Computed values

Q³ α-cristobalite SiO2(101) surface (4.9 SiOH nm⁻²), band of the O-H stretch of OH bonded to B (one mode per cell) at the reacting site before the step B-O-H* + HfCl4 → B-O-HfCl3* + HCl (earlier: BCl3 binds at O-H and loses Cl as HCl, then H2O replaces the grafted group's Cl with OH, releasing HCl (twice)), in-plane cell area of 1.6 nm² by GGA-PBEsol (remark: not checked against measurements) → IR intensity per cell with the field normal to the surface 40 km/mol
monoclinic zirconium dioxide, C_O center, threefold-coordinated O site, -2 charge state, free-carrier scattering neglected, defect concentration 1×10²⁰ cm⁻³ by HSE06 (partly with r2SCAN force constants) + T-matrix and Boltzmann transport (remark: the same calculation in r2SCAN missed its lab check on dopants that give free carriers; the host's anharmonic force constants fit less well than usual) → average defect scattering rate of 1.5 THz phonons from mass contrast alone 0.0010 ns⁻¹, average defect scattering rate of 2 THz phonons from mass contrast alone 0.0034 ns⁻¹, average defect scattering rate of 3 THz phonons from mass contrast alone 0.023 ns⁻¹, average defect scattering rate of 4 THz phonons from mass contrast alone 0.40 ns⁻¹, average defect scattering rate of 6 THz phonons from mass contrast alone 1.7 ns⁻¹, average defect scattering rate of 8 THz phonons from mass contrast alone 11 ns⁻¹
reaction Si3H8* → SiH3SiH2* + SiH3* on Si-terminated CoSi2(111) precovered with 1.3 iPr-amd per nm², 1.49 nm² cell, iPr-amd: N,N'-diisopropylacetamidinate by r2SCAN+rVV10//rev-vdW-DF2 (remark: the same calculation in rev-vdW-DF2 missed its lab check on clean surfaces' barriers; a lower path, on which other bonds change too, may exist; only an estimate, as no saddle converged; the clean surface's cell may differ in width) → ΔΔE_TS (covered − clean, each vs. gas phase) -0.19 eV
thermal ALD of TiN on N/Ti-terminated TiN(100) from Ti(CH3)2Cp2, then (CH3)2NNH2, doses: 10 Pa for 2 s then 100 Pa for 10 s, with 5 s purges by a mean-field microkinetic model on RPBE//rev-vdW-DF2 (worse than guessing on published processes) (remark: this model missed its lab check; the model lacks some of a nitride's states, so a lack of growth may be false; the model has no sink for the precursor's carbon, so any that stays limits growth; no growth of TiN; that may be false, as this functional puts deposition too far uphill) → net N gain per ALD cycle at a substrate temperature of 400 °C 0.00 atoms/nm², net Ti gain per ALD cycle at a substrate temperature of 400 °C 0.00 atoms/nm²
3C-silicon carbide [F-43m, cubic], Ta_i center, in the q = +3 charge state by HSE06 (partly with r2SCAN force constants) + T-matrix (remark: not checked against measurements; the defect's scattering is probably a little low; a charged defect's resonance can depend on the cell's size; from a small supercell, whose images affect the defect strongly; rough, as a distortion around the defect is nearly unstable) → first (lowest) phonon-scattering resonance frequency, from phase shifts, whether sharp or broad 2.9 THz
aqueous [Ru(NH3)2(H2O)4] complex with a net charge of +4, octahedral triplet, two unpaired electrons by B3LYP-D4/C-PCM with no outer waters → Ru–NH3 bond length 2.052 Å, shortest Ru–OH2 bond length 1.976 Å, maximum Ru–O distance to coordinated water 2.027 Å
non-crystalline Si2N2O, reaction Si-N + HCl → Si-Cl + H-N of one molecule with one Si-N bond, at one 1.87 Å bond picked for a low product, with the attacked Si bonded to 1 O and 3 N, and the leaving N to 3 Si at angles of 89° and 153° to the bond, with the molecule beside it, before it reacts by r2SCAN+rVV10 (remark: a learned potential made the glass) → distance between the attacked Si and the leaving N 1.88 Å, separation between the Si under attack and the incoming molecule's Cl 3.72 Å, distance between the Cl of the molecule and the transferred H 1.29 Å, interatomic distance between the departing N and the migrating H 3.75 Å
non-crystalline In-Zn oxide of metal composition In:Zn = 1:1, 36 In atoms, pristine, quenched model 5 by r²SCAN (remark: not checked against measurements; a learned potential made the glass) → initial-state In 1s core-electron binding energy (CEBE) relative to the mean of all In atoms, averaged across the 16 with bonds to 5 O 0.01 eV, initial-state In 1s core-electron binding energy (CEBE) relative to the mean of all In atoms, averaged across the 19 with bonds to 6 O -0.03 eV
antipolar orthorhombic (Pbca) HfO2 with La on 6.25% of the cation sites and compensating vacancies on 1.56% of the O sites, clamped to the polar phase's (111) plane at +1% biaxial strain, in its own lowest orientation, one quasi-random Hf30La2O63 cell by r²SCAN (remark: not checked against measurements) → relative energy (polar Pca2_1 film = 0) -8.5 meV per formula unit
fluorinated ZnO(10-10) in the wurtzite structure, 11.9×10¹⁴ F/cm², ligand transfer F* + SiF3Cl → Cl* + SiF4, which hands Cl to a top Zn atom (originally bonded to 4 F and 1 O), surface area of 1.34 nm² per cell by r2SCAN+rVV10 (remark: this method missed its lab check on barriers; a higher saddle may lie on the way; other bonds change too; the saddle covers only a later part of the step; the saddle covers only part of the step; the saddle may be that of another motion; the surface is metastable, as it has a lower form) → energy barrier of the back reaction from an intermediate 0.99 eV
amorphous In-Ga-Zn oxide (In:Ga:Zn = 1:1:2), Zn atom (bonded to 3 O and 1 H; to 4 O without the defect; 1.87 Å from the defect) at an O vacancy holding one H (charge +1; as H on metal; the missing O was bonded to 1 Ga and 2 Zn; nearest metals Ga at 1.9 Å, Zn at 1.9 Å, Zn at 2.5 Å, Ga at 3.3 Å and Zn at 3.4 Å) by r²SCAN (remark: such values missed their lab check; a learned potential made the glass; the sign means little, as η is near 1) → ⁶⁷Zn quadrupole coupling C_Q (eQV_zz/h) 27.5 MHz, EFG tensor asymmetry 0.95
AlN(0001) 2×2 (N adatoms, H-covered), reaction Ga(C2H5)3(g) + H* → Ga(C2H5)2* + C2H6(g) (exchange with a surface group; the molecule's C atom bonds to the surface group's H atom, and the rest of the molecule stays on the surface) at a surface N adatom, A = 1.00 nm² per surface cell by ωB97M-V//r2SCAN+rVV10 (remark: not checked against measurements; a higher saddle may lie on the way; a lower path may exist; the saddle covers only a later part of the step) → ΔE‡ (from the start of the path) 1.56 eV, ΔE‡ measured from the infinitely separated reactants -0.84 eV
first transition state in the aqueous oxidation of the Ge-Si bond of Ge(OH)-Si at a corner of a ten-atom cage cut from silicon and capped with H, as on a (111) face, with Si elsewhere (a cluster model of SiGe) by H2O2, 3 further explicit waters, etchant at 1 mol/L, multistep oxidation; at this point: Si-O forms and 3 H transfers by ωB97M-V/SMD//B3LYP-D4 → Ge(central)–Si(leaving) Wiberg index 0.90, IAO-derived charge of the germanium center 0.25 e, IAO atomic charge on the departing Si atom 0.57 e
an extra Mo atom in amorphous WO3, Fermi level at mid-gap by PBEsol on r2SCAN geometries (remark: not checked against measurements; a learned potential made the glass) → preferred charge state 6 e
aqueous H2O2 + HF oxidation of the Si–H bond of SiH–H on the edge of a Si₁₀ cage (H-capped cluster model of Si(100)), 3 additional explicit water molecules, 1 M preassociated etchant, single-step oxidation by ωB97M-V/SMD//B3LYP-D4 (remark: this method missed its lab check) → electronic energy of the reactant complex relative to the isolated reactants -24.6 kJ mol⁻¹, electronic energy of the transition state relative to the separated reactants (Si-O forms, H-O forms, Si-H breaks, O-O breaks and 4 H transfers) 89.0 kJ/mol, electronic energy of the product complex relative to the isolated reactants -448.0 kJ mol⁻¹
InP [F-43m], interstitial H at the In core of the perfect 60° dislocation, Burgers vector 1/2⟨110⟩, line along ⟨110⟩, glide plane (111), core structure: glide set, with a 5/7 ring and a single period, one defect per 16.7 Å of line by r²SCAN → dNN(H), bulk, q = +1 1.42 Å, net charge on the hydrogen atom from Löwdin population analysis, for the bulk defect with total charge +1 -0.02 e
a-In–Ga–Zn–O with cation ratio In:Ga:Zn = 2:1:3, O atom (neighbours In at 2.08 Å (which has 5 O), In at 2.09 Å (4 O), In at 2.18 Å (6 O); 2.61 Å from the defect) at an O vacancy (charge 0; the missing O was bonded to 3 In and 1 Zn; nearest metals In at 1.7 Å, Zn at 1.9 Å, In at 2.5 Å, In at 2.6 Å and In at 3.2 Å) by HSE06 on r2SCAN geometries (remark: such values missed their lab check; a learned potential made the glass; includes a lasting rearrangement of the glass) → C_Q(¹⁷O) 3.80 MHz, EFG tensor asymmetry 0.67
an O vacancy with added 2 H near the interface of amorphous La2O3 on amorphous SiO2, 1.6 Å into the amorphous SiO2 from interface 1 by HSE06 (remark: one site in one model; a nearby site is lower; a lower state of another sort isn't counted; not checked against measurements) → energy required to remove 2 H as free atoms, with the charge staying at +1 4.58 eV
decomposition of SiClF* into SiCl* and F* over the Mo/Si-terminated (110) facet of MoSi2 in its tetragonal phase by RPBE//rev-vdW-DF2 → activation energy from the adsorbed reactant 0.83 eV
the reaction Pt(CH3)2(Cp)* → Pt(CH3)(Cp)* + CH3* on Pt(111) by harmonic transition-state theory on rev-vdW-DF2 (remark: this method missed its lab check on barriers; an adsorbate's ring lies on the surface, and has nearly left its metal) → log10(k1/s⁻¹), forward step, T = 200 °C 6.6, log10(k1/s⁻¹), forward step, T = 300 °C 7.6, log10(k1/s⁻¹), forward step, T = 400 °C 8.4, log10 kb (s⁻¹ per site, unit coverages) at 300 °C 4.4
hexagonal 2H-WSe2 (P63/mmc) with Se sites 2.08% occupied by Cl (6.7×10²⁰ dopants/cm³), bulk, neutral dopants in a periodic supercell, pristine r2SCAN+rVV10 lattice constants, 3m site symmetry by r2SCAN+rVV10 (remark: not checked against measurements) → mean nearest-neighbour distance of chlorine 2.501 Å, displacement Δr of Cl relative to the host lattice site 0.09 Å, mean NN distance dNN of the replaced atom (undoped host) 2.533 Å
orthorhombic zirconium disilicide (ZrSi2) [Cmcm, orthorhombic], vacancy-mediated migration of beryllium, on Si's site, paired with a Si vacancy, axes c < a < b by optB86b-vdW on r2SCAN geometries (remark: not checked against measurements) → solute–vacancy binding enthalpy at 0 K (positive when the pair is bound) -0.24 eV
cubic rhodium metal (Rh) [Fm-3m, cubic], unsupported Ø 1.67 nm nanowire with [110] axial orientation, made, 43 atoms/cell by PBEsol on rescaled r2SCAN geometries (remark: this method missed its lab check on elements' work functions) → Φ 5.05 eV
θ-aluminum oxide [C2/m, monoclinic], Si_Al center, charge 0, spin 1/2, on the Al site with 4 O at a mean 1.77 Å, about C1 symmetry, nucleus: Al with 6 O at 1.86 to 2.00 Å, 3.29 Å from the atom with the most spin by HSE06 (remark: this charge is never the stable one) → ²⁷Al CQ 2.59 MHz, asymmetry parameter of the electric-field-gradient (EFG) tensor 0.32, Voronoi atomic spin population ρ 0.011 electrons, s-orbital spin population in the atom's PAW sphere 0.005 electrons, atomic p spin population ρp (PAW sphere) 0.004 electrons, d-projected spin magnetization within the atom's PAW sphere 0.001 electrons
the gas-phase dissociative electron attachment e⁻ + SbMe2(OSiMe3) → SbMe(OSiMe3) + CH3⁻ by B2GP-PLYP-D3(BJ)//ωB97X-D3(BJ) (remark: not checked against measurements) → thermodynamic energy threshold E_thr at 0 K 2.52 eV
amorphous InGaZnO4 with a surface OH concentration of 6.9 per nm², reaction O-H* + O-SiHCl2* → (O)2SiHCl* + HCl (later ligand exchange; following O-H* + SiHCl3 → O-SiHCl2* + HCl; the grafted Si is bonded to one O of the surface), A = 1.16 nm² per surface cell by transition-state theory on ωB97M-V//r2SCAN+rVV10 (remark: r2SCAN+rVV10 missed its lab check on barriers; may be largely strain; one patch of a glass that a learned potential made) → log10[k(100 °C)/s⁻¹] 3.3, log10[k(200 °C)/s⁻¹] 5.1, log10[k(300 °C)/s⁻¹] 6.2, log10[k(400 °C)/s⁻¹] 7.0
non-crystalline In-Ga oxide of metal composition In:Ga = 1:1, O atom (bonded to 2 In and 1 Ga; 3.09 Å from the defect) at an O vacancy (charge 0; the missing O was bonded to 3 In and 1 Ga; nearest metals Ga at 1.6 Å, In at 2.1 Å, In at 2.6 Å, In at 2.6 Å and Ga at 3.6 Å) by r²SCAN (remark: such values missed their lab check; a learned potential made the glass) → C_Q(¹⁷O) 5.11 MHz, EFG tensor asymmetry 0.30
gallium(III) nitride (GaN), As_N-Be_i, charge +2, atom: As with 4 Ga at 2.26 to 2.28 Å and 1 Be at 2.90 Å, part of the defect by PBEsol ΔSCF on r2SCAN geometries (remark: such values missed their lab check) → As 3d XPS chemical shift vs. As on the Ga site (q = +2) -3.88 eV
CH3N(CH3)CH2CHCH2 adspecies on the Al termination of Ni2Al3(10-11) by rev-vdW-DF2 → shortest interfacial C–Al bond, adsorbate C to surface Al 2.04 Å, shortest interfacial N–Al bond, adsorbate N to surface Al 2.15 Å, longest carbon-carbon bond length in the adsorbate 1.55 Å, longest intra-adsorbate C-N bond length 1.50 Å
silicon (Si), Ga_Si-Mn_i, spin state with total moment 5 μB for defect charge +1 and 4 μB for defect charge 0 by r2SCAN + one-dimensional multiphonon theory with HSE06 coupling (remark: the carrier changes its orbital on the way; other routes probably dominate; such values missed their lab check badly, and real capture can be far faster) → hole-capture cross section of the 0 charge state at 300 K, direct multiphonon process 4.4e-20 cm²
dmap adsorbed on Al/Ni-terminated NiAl(110) precovered with 2.4 dmap per nm², 1.64 nm² cell, dmap: 1-dimethylamino-2-propoxide by rev-vdW-DF2 (remark: the layer rearranges into a higher form than its reference, and a lower one may exist; the layer has a lower arrangement that the search missed) → shortest interfacial O–Al bond, adsorbate O to surface Al 1.80 Å, longest carbon-carbon bond length in the adsorbate 1.56 Å, intra-adsorbate C–O bond length 1.42 Å, longest intra-adsorbate C-N bond length 1.47 Å
reaction Ti(N(CH3)2)2Cl2* → Ti(N(CH3)2)2Cl* + Cl* on Al-terminated γ-TiAl(110) precovered with 3.7 N(CH3)2 per nm², in-plane cell area 1.37 nm² by harmonic transition-state theory on r2SCAN+rVV10//rev-vdW-DF2 (remark: the same calculation in rev-vdW-DF2 missed its lab check on clean surfaces' barriers; the energy of spin polarization is rev-vdW-DF2's; the program warned about an electronic state; the layer rearranges into a higher form than its reference, and a lower one may exist; the slab's lower magnetic state isn't used; may be too fast, as any rise to the separated fragments isn't counted) → log10(k1/s⁻¹), forward step, T = 200 °C -4.2, log10(k1/s⁻¹), forward step, T = 300 °C -2.0, log10(k1/s⁻¹), forward step, T = 400 °C -0.4, log10 of the reactive uptake coefficient at 300 °C, excluding site blocking by the layer -14.6